First-principles data

With revPBE, we obtain for a sheet of Ga2TeSe (+2% biaxial strain in its plane) (remark: without LO-TO splitting) a highest Γ-point phonon frequency of 265 cm-1.